r2SCAN+D3(BJ) run on Sn₄GeSSe₉ (Cm, #8) finished: energy of formation = -0.39 eV per atom
DFT (r2SCAN) run on HfTi3N4Se2 (Cm) finished: energy of formation = -1.58 eV per atom
r2SCAN+D3(BJ) run on Sb₂Se₃S (Cm, #8) finished: energy of formation = -0.27 eV per atom
PET-OMat-S (machine-learned potential) run on Be₂Ag₄SiGeTe₈ (Amm2, #38) finished: energy of formation = -0.12 eV per atom
PET-MAD-S 1.6 (machine-learned potential) run on HfPd₈Al₂ (Immm, #71) finished: energy of formation = -0.74 eV per atom
DFT (PBEsol) run on Fe₅WSi₄ (P4/mmm, #123) finished: energy of formation = -0.53 eV per atom
hybrid DFT (HSE06) run on Sr₂Ni₃ (Cmce, #64) (remark: doubtful: it includes the strain energy of another functional's geometry) finished: energy of formation = 0.07 eV per atom
r2SCAN+D3(BJ) run on Sc₈Se₆Te₅S (Pm, #6) finished: energy of formation = -1.71 eV per atom
r2SCAN+D3(BJ)-ATM run on SnAu₂InBi (P3m1, #156) finished: energy of formation = -0.02 eV per atom
hybrid DFT (HSE06) run on TiCo₂Se₃ (P2₁/m, #11) (remark: doubtful: it includes the strain energy of another functional's geometry) finished: energy of formation = -0.79 eV per atom
hybrid DFT (HSE06) run on YIrSi₃ (I4mm, #107) (remark: doubtful: it includes the strain energy of another functional's geometry) finished: energy of formation = -0.89 eV per atom
r2SCAN+SOC run on V₃Ga₂ (P4/mbm, #127) (remark: doubtful: it includes the strain energy of another functional's geometry) finished: energy of formation = -0.18 eV per atom